Simulation summary

| formula | system | functional | remark | result |
|---|---|---|---|---|
| perovskite SrTiO3:Zn (1 Zn_Sr per 8 f.u.) | stress-free, space group Amm2, pseudocubic axes a ≤ b ≤ c, single domain at 0 K and fixed strain | r²SCAN+rVV10 with PBEsol's Born charges and ε∞ | this method missed its lab check; the cell is polar, so this may be a frozen ferroelectric's response; omits the quantum motion that keeps real SrTiO3 non-polar | average total (electronic + ionic) dielectric constant 91.7; static dielectric constant along a 180; ε_b(0) 47.5; static ε_r along c 47.5 |
| (Ga, W) co-doped rutile TiO2 with 2 Ga and 1 W on Ti sites in 8 formula units | configuration: lowest energy found, geometry: stress-free, space group: C2, axes: ideal rutile with a ≤ b, single domain, 0 K, fixed strain | DFT-PBEsol | the same calculation in r2SCAN+rVV10 missed its lab check; functionals disagree over twofold along one direction; functionals disagree on whether it's polar; the cell is polar, so this may be a frozen ferroelectric's response; undoped rutile TiO2 comes out much too soft | average total (electronic + ionic) dielectric constant 117; static dielectric constant along a 139; ε_b(0) 139; static ε_r along c 74.8 |
| tetragonal (P42/nmc) Hf0.5Zr0.5O2 with Te on 3.12% of the cation sites | stress-free, one quasi-random Zr16Hf15TeO64 cell | DFT-HSE06 | the same calculation in r2SCAN+rVV10 missed its lab check; the tetragonal cell is distorted, and is tetragonal only on average; functionals disagree widely | mean static dielectric constant at fixed strain 30.7; smallest principal static relative permittivity, strain-clamped 19.1; intermediate principal component of the static permittivity tensor (clamped) 35.4; largest principal static dielectric constant at fixed strain 37.6 |
| Ti-doped t-Hf0.5Zr0.5O2 (P42/nmc, 12.5% Ti on cation sites) | ε_xx = ε_yy = +2% referred to the polar phase's (001) plane, this phase's own lowest-energy orientation, one SQS realization, Hf14Zr14Ti4O64 | DFT (LDA) | the same calculation in r2SCAN+rVV10 missed its lab check; the tetragonal cell is distorted, and is tetragonal only on average | mean static dielectric constant at fixed strain 33.5; clamped out-of-plane static dielectric constant with the c axis lying in the film plane 39.6; smallest principal static relative permittivity, strain-clamped 20.2; intermediate principal component of the static permittivity tensor (clamped) 39.5; largest principal static dielectric constant at fixed strain 40.8 |
| polar Pca2₁ phase of Hf0.5Zr0.5O2 with 6.25 cat.% Y and compensating vacancies on 1.56% of O sites | (001) film, -3% biaxial strain, one Hf15Zr15Y2O63 SQS | DFT-PBEsol | not checked against measurements | mean static dielectric constant at fixed strain 22.5; static dielectric constant normal to the film at fixed strain 25.3; average ion-clamped dielectric constant ε_∞ 5.27; static k value along the long a-axis at fixed strain 19.1; b-axis static k value at fixed strain 22.9; polar-axis (c) static dielectric constant, strain-clamped 25.3 |
| Ca-doped monoclinic Hf0.5Zr0.5O2 (P21/c) with Ca on 6.25% of cation sites and charge-compensating vacancies on 3.12% of O sites | ε_xx = ε_yy = +2% referred to the polar phase's (111) plane, this phase's own lowest-energy orientation, one SQS realization, Hf15Zr15Ca2O62 | DFT-r2SCAN | not checked against measurements | mean static dielectric constant at fixed strain 19.5; clamped out-of-plane static dielectric constant, long axis tilted ~55° and 2-fold axis ~55° from the film normal, the normal lying within the obtuse angle 20.4; average ion-clamped dielectric constant ε_∞ 4.70; smallest principal static relative permittivity, strain-clamped 16.6; intermediate principal component of the static permittivity tensor (clamped) 20.6; largest principal static dielectric constant at fixed strain 21.4 |
| rutile cell of 8 TiO2 formula units with 2 Ti replaced with Y and 1 O atom removed | most stable of the arrangements considered, (001) epilayer, +2% equibiaxial strain, symmetry Imm2, ideal rutile lattice directions (a ≤ b), one domain at 0 K, strain held constant | DFT (LDA) | the same calculation in r2SCAN+rVV10 missed its lab check; undoped rutile TiO2 comes out much too soft | average total (electronic + ionic) dielectric constant 34.0; static ε_r perpendicular to the film surface 35.6; static dielectric constant along a 33.1; ε_b(0) 33.2; static ε_r along c 35.6 |
| Ti-substituted ZrO2 (monoclinic, P21/c) with a Ti cation fraction of 6.25% | ε_xx = ε_yy = +1% referred to the polar phase's (001) plane, this phase's own lowest-energy orientation, one SQS realization, Zr30Ti2O64 | DFT-r2SCAN | not checked against measurements | mean static dielectric constant at fixed strain 22.6; static permittivity normal to the film at fixed strain, with its long axis along the film's normal and its twofold axis in the film's plane 18.3; average ion-clamped dielectric constant ε_∞ 4.99; smallest principal static relative permittivity, strain-clamped 17.7; intermediate principal component of the static permittivity tensor (clamped) 24.9; largest principal static dielectric constant at fixed strain 25.1 |
| Al-doped monoclinic Hf0.5Zr0.5O2 (P21/c) with Al on 6.25% of cation sites and charge-compensating vacancies on 1.56% of O sites | ε_xx = ε_yy = +1% referred to the polar phase's (001) plane, this phase's own lowest-energy orientation, one SQS realization, Hf15Zr15Al2O63 | DFT-PBEsol | not checked against measurements | mean static dielectric constant at fixed strain 18.6; out-of-plane static dielectric constant at constant strain, long and twofold axes lying in the film plane 21.5; average ion-clamped dielectric constant ε_∞ 5.00; smallest principal static relative permittivity, strain-clamped 15.7; intermediate principal component of the static permittivity tensor (clamped) 18.5; largest principal static dielectric constant at fixed strain 21.6 |
| monoclinic HfO2 of space group P21/c doped with Al (6.25% of cation sites) and Sc (6.25% of cation sites), compensated by vacancies on 3.12% of O sites | relaxed lattice parameters and positions (zero stress), one Hf28Al2Sc2O62 SQS, no configurational averaging | r²SCAN+rVV10 | - | mean static dielectric constant at fixed strain 17.4; smallest principal static relative permittivity, strain-clamped 14.8; intermediate principal component of the static permittivity tensor (clamped) 17.9; largest principal static dielectric constant at fixed strain 19.4 |
| rutile-type TiO2 | (110) film clamped to the lattice of SnO2, space group Ima2, the ideal rutile cell's axes a ≤ b, single domain at 0 K and fixed strain | DFT (LDA) | the same calculation in r2SCAN+rVV10 missed its lab check; the cell is polar, so this may be a frozen ferroelectric's response; undoped rutile TiO2 comes out much too soft | average total (electronic + ionic) dielectric constant 71.0; static ε_r perpendicular to the film surface 39.2; static dielectric constant along a 75.6; ε_b(0) 75.6; static ε_r along c 61.8 |
| La-doped anatase TiO2 with 2 La substituting for Ti and 1 oxygen vacancy per 8 formula units | most stable configuration found, cell and ions fully relaxed, P1 symmetry, ideal anatase axes (a ≤ b), single-domain response at fixed strain, T = 0 K | DFT-PBEsol | the same calculation in r2SCAN+rVV10 missed its lab check; the anatase cell is probably only metastable; the anatase cell is partly reconstructed | average total (electronic + ionic) dielectric constant 20.1; static dielectric constant along a 27.6; ε_b(0) 16.8; static ε_r along c 15.8 |
| Mg-doped monoclinic Hf0.5Zr0.5O2 (P21/c) with Mg on 6.25% of cation sites and charge-compensating vacancies on 3.12% of O sites | relaxed lattice parameters and positions (zero stress), one Hf15Zr15Mg2O62 SQS, no configurational averaging | DFT-r2SCAN | - | mean static dielectric constant at fixed strain 18.0; smallest principal static relative permittivity, strain-clamped 15.6; intermediate principal component of the static permittivity tensor (clamped) 18.8; largest principal static dielectric constant at fixed strain 19.7 |
| Si-doped t-Hf0.5Zr0.5O2 (P42/nmc, 6.25% Si on cation sites) | ε_xx = ε_yy = +1% referred to the polar phase's (111) plane, this phase's own lowest-energy orientation, one SQS realization, Hf15Zr15Si2O64 | r²SCAN+rVV10 | this method missed its lab check; the tetragonal cell is distorted, and is tetragonal only on average | mean static dielectric constant at fixed strain 31.4; strain-clamped static relative permittivity normal to the film, c axis at about 55° to the normal 35.2; smallest principal static relative permittivity, strain-clamped 22.1; intermediate principal component of the static permittivity tensor (clamped) 33.7; largest principal static dielectric constant at fixed strain 38.3 |
| monoclinic (P21/c) ZrO2 with Ta on 12.5% of the cation sites and N on 6.25% of the anion sites | stress-free, one quasi-random Zr28Ta4O60N4 cell | r²SCAN+rVV10 | - | mean static dielectric constant at fixed strain 21.0; smallest principal static relative permittivity, strain-clamped 16.9; intermediate principal component of the static permittivity tensor (clamped) 22.8; largest principal static dielectric constant at fixed strain 23.5 |
| Y-doped monoclinic ZrO2 (P21/c) with Y on 6.25% of cation sites and charge-compensating vacancies on 1.56% of O sites | relaxed lattice parameters and positions (zero stress), one Zr30Y2O63 SQS, no configurational averaging | r²SCAN+rVV10 | - | mean static dielectric constant at fixed strain 19.3; average ion-clamped dielectric constant ε_∞ 4.78; smallest principal static relative permittivity, strain-clamped 16.3; intermediate principal component of the static permittivity tensor (clamped) 20.0; largest principal static dielectric constant at fixed strain 21.6 |
| polar orthorhombic (Pca21) HfO2 with Sc on 6.25% of the cation sites and Nb on 6.25% of the cation sites | relaxed lattice parameters and positions (zero stress), one Hf28Sc2Nb2O64 SQS, no configurational averaging | DFT-r2SCAN | - | mean static dielectric constant at fixed strain 22.7; static k value along the long a-axis at fixed strain 20.1; b-axis static k value at fixed strain 24.9; polar-axis (c) static dielectric constant, strain-clamped 23.3 |
| tetragonal P42/nmc ZrO2 with Y and Ta substituting 6.25% and 6.25% of the cations, respectively | ε_xx = ε_yy = 0% referred to the polar phase's (001) plane, this phase's own lowest-energy orientation, one SQS realization, Zr28Y2Ta2O64 | DFT (LDA) | the same calculation in r2SCAN+rVV10 missed its lab check | mean static dielectric constant at fixed strain 50.5; clamped out-of-plane static dielectric constant with the c axis lying in the film plane 70.6; smallest principal static relative permittivity, strain-clamped 21.3; intermediate principal component of the static permittivity tensor (clamped) 54.8; largest principal static dielectric constant at fixed strain 75.5 |
| perovskite SrTiO3:Zr (1 Zr_Ti per 4 f.u.) | (110) film, +2% biaxial strain, space group P1, pseudocubic axes with a ≤ b, single domain, T = 0 K, constant strain | r²SCAN+rVV10 with PBEsol's Born charges and ε∞ | this method missed its lab check; for one orientation of the dopants; the cell is polar, so this may be a frozen ferroelectric's response; omits the quantum motion that keeps real SrTiO3 non-polar | average total (electronic + ionic) dielectric constant 66.6; static ε_r perpendicular to the film surface 74.7; static dielectric constant along a 83.6; ε_b(0) 69.8; static ε_r along c 46.3 |
| (Al, H) co-doped rutile TiO2 (1 Ti-site Al and 1 interstitial H in 8 f.u.) | configuration: lowest energy found, geometry: stress-free, space group: P1, axes: ideal rutile with a ≤ b, single domain, 0 K, fixed strain | DFT-PBEsol | the same calculation in r2SCAN+rVV10 missed its lab check; undoped rutile TiO2 comes out much too soft | average total (electronic + ionic) dielectric constant 120; static dielectric constant along a 85.1; ε_b(0) 96.8; static ε_r along c 179 |
| Sr-doped monoclinic Hf0.5Zr0.5O2 (P21/c) with Sr on 6.25% of cation sites and charge-compensating vacancies on 3.12% of O sites | ε_xx = ε_yy = +2% referred to the polar phase's (111) plane, this phase's own lowest-energy orientation, one SQS realization, Hf15Zr15Sr2O62 | DFT-PBEsol | not checked against measurements | mean static dielectric constant at fixed strain 20.5; clamped out-of-plane static dielectric constant, long axis tilted ~55° and 2-fold axis ~55° from the film normal, the normal lying within the obtuse angle 21.4; average ion-clamped dielectric constant ε_∞ 5.15; smallest principal static relative permittivity, strain-clamped 17.3; intermediate principal component of the static permittivity tensor (clamped) 21.8; largest principal static dielectric constant at fixed strain 22.4 |
| tetragonal (P42/nmc) Hf0.5Zr0.5O2 with Gd on 18.8% of the cation sites and compensating vacancies on 4.69% of the O sites | stress-free, one quasi-random Hf13Zr13Gd6O61 cell | DFT (LDA) | the same calculation in r2SCAN+rVV10 missed its lab check; the tetragonal cell is distorted, and is tetragonal only on average; nearer to cubic than to tetragonal | mean static dielectric constant at fixed strain 29.1; smallest principal static relative permittivity, strain-clamped 26.5; intermediate principal component of the static permittivity tensor (clamped) 28.1; largest principal static dielectric constant at fixed strain 32.9 |
| rutile cell of 8 TiO2 formula units with 2 Ti replaced with Ga and 1 O atom removed | lowest-energy site configuration examined, film of (001) orientation biaxially strained to +2%, P1 space group, axes as in ideal rutile with b ≥ a, single domain at 0 K with the cell held fixed | r²SCAN+rVV10 with PBEsol's Born charges and ε∞ | this method missed its lab check; the cell is polar, so this may be a frozen ferroelectric's response; undoped rutile TiO2 comes out much too soft | average total (electronic + ionic) dielectric constant 89.5; static ε_r perpendicular to the film surface 51.3; static dielectric constant along a 91.8; ε_b(0) 125; static ε_r along c 51.3 |
| perovskite SrHfO3 with 1 Ga_Hf and 1 Ta_Hf substitutions in 8 formula units | lowest arrangement found, stress-free, space group P-1, pseudocubic axes a ≤ b ≤ c, single domain at 0 K and fixed strain | DFT-PBEsol | the same calculation in r2SCAN+rVV10 missed its lab check | average total (electronic + ionic) dielectric constant 33.2; static dielectric constant along a 33.0; ε_b(0) 31.2; static ε_r along c 35.2 |
| (Y, Cl) co-doped rutile TiO2 with 1 Y replacing Ti and 1 Cl replacing O in 8 formula units | T = 0 K, single domain, strain fixed at the zero-stress geometry, most favorable configuration found, SG Cm, ideal rutile cell axes, a ≤ b | DFT-PBEsol | the same calculation in r2SCAN+rVV10 missed its lab check; the cell is polar, so this may be a frozen ferroelectric's response; undoped rutile TiO2 comes out much too soft | average total (electronic + ionic) dielectric constant 76.4; static dielectric constant along a 97.9; ε_b(0) 87.2; static ε_r along c 44.2 |
| cation–anion co-doped tetragonal ZrO2 (P42/nmc) with Al on 12.5% of cation sites and F on 6.25% of anion sites | relaxed lattice parameters and positions (zero stress), one Zr28Al4O60F4 SQS, no configurational averaging | r²SCAN+rVV10 | this method missed its lab check; the tetragonal cell is distorted, and is tetragonal only on average | mean static dielectric constant at fixed strain 35.7; smallest principal static relative permittivity, strain-clamped 18.4; intermediate principal component of the static permittivity tensor (clamped) 40.8; largest principal static dielectric constant at fixed strain 47.8 |
| polar Pca2₁ phase of ZrO2 with 12.5 cat.% Er and compensating vacancies on 3.12% of O sites | relaxed lattice parameters and positions (zero stress), one Zr28Er4O62 SQS, no configurational averaging | DFT-HSE06 | a more distorted form of the stress-free polar phase is lower | mean static dielectric constant at fixed strain 24.7; static k value along the long a-axis at fixed strain 20.4; b-axis static k value at fixed strain 24.9; polar-axis (c) static dielectric constant, strain-clamped 28.8 |
| polar Pca2₁ phase of HfO2 with 6.25 cat.% Nd and compensating vacancies on 1.56% of O sites | (001) film, -2% biaxial strain, one Hf30Nd2O63 SQS | r²SCAN+rVV10 | not checked against measurements | mean static dielectric constant at fixed strain 20.6; static dielectric constant normal to the film at fixed strain 22.8; average ion-clamped dielectric constant ε_∞ 4.72; static k value along the long a-axis at fixed strain 18.0; b-axis static k value at fixed strain 20.9; polar-axis (c) static dielectric constant, strain-clamped 22.8 |
| 6.25 cat.% Al-doped tetragonal ZrO2 (P42/nmc) with 1.56% compensating plus 1.56% uncompensated vacancies on the O sites | relaxed lattice parameters and positions (zero stress), one Zr30Al2O62 SQS, no configurational averaging | r²SCAN+rVV10 | this method missed its lab check | mean static dielectric constant at fixed strain 40.6; smallest principal static relative permittivity, strain-clamped 19.6; intermediate principal component of the static permittivity tensor (clamped) 46.2; largest principal static dielectric constant at fixed strain 55.9 |
| polar Pca2₁ phase of HfO2 with 3.12 cat.% Ba and compensating vacancies on 1.56% of O sites | relaxed lattice parameters and positions (zero stress), one Hf31BaO63 SQS, no configurational averaging | DFT (LDA) | - | mean static dielectric constant at fixed strain 21.4; static k value along the long a-axis at fixed strain 19.4; b-axis static k value at fixed strain 22.9; polar-axis (c) static dielectric constant, strain-clamped 21.9 |
| rutile TiO2 with 2 Gd for Ti and 1 O vacancy in 16 formula units | lowest arrangement found, stress-free, space group P1, the ideal rutile cell's axes a ≤ b, single domain at 0 K and fixed strain | r²SCAN+rVV10 with PBEsol's Born charges and ε∞ | this method missed its lab check; the rutile cell is partly reconstructed; the rutile cell can't hold a distortion that may lower it; the cell is polar, so this may be a frozen ferroelectric's response; undoped rutile TiO2 comes out much too soft | average total (electronic + ionic) dielectric constant 80.9; static dielectric constant along a 70.8; ε_b(0) 61.8; static ε_r along c 110 |
| Al-doped anatase TiO2 with 2 Al substituting for Ti and 1 oxygen vacancy per 8 formula units | lowest arrangement found, (101) film at 0% biaxial strain, space group P-1, the ideal anatase cell's axes, single domain at 0 K and fixed strain | r²SCAN+rVV10 with PBEsol's Born charges and ε∞ | this method missed its lab check; the anatase cell is partly reconstructed; for one orientation of the dopants | average total (electronic + ionic) dielectric constant 18.4; static ε_r perpendicular to the film surface 15.3; static dielectric constant along a 15.8; ε_b(0) 21.2; static ε_r along c 18.2 |